Simulation summary

| formula | space group | case | theory | result | measured |
|---|---|---|---|---|---|
| vacancy-ordered double perovskite Rb$_{2}$TiBr$_{6}$ | - | - | DD-r²SCANH with spin-orbit coupling | excess of the least direct gap over the band gap by DD-r2SCANH 0.03 eV | - |
| chalcopyrite AgGaS$_{2}$ | I-42d | - | HSE06 | theoretical least direct gap 2.25 eV | band gap = 2.7 eV (300 K, thermal gap) |
| rhombohedral Bi1 Ca2 Cl1 | R-3m | gap: HSE06, wavelength: 589, thickness: 500 | an independent-particle absorption spectrum (r²SCAN+rVV10, shifted to HSE06's gap) | theoretical height of the onset of absorption above the band gap 0.13 eV; spread of the onset of absorption between polarisations 0.75 eV; absorption coefficient at 589 nm 13.74 per μm; limiting solar efficiency of a film 500 nm thick 24.8 %; refractive index at 589 nm 3.07; birefringence at 589 nm 0.296 | - |
| rhombohedral In1 Se2 Y1 | R-3m | - | an optimally tuned hybrid (PBE-based, with a spin-orbit correction) | theoretical excess of the least direct gap over the band gap, by the optimally tuned hybrid 0.88 eV | - |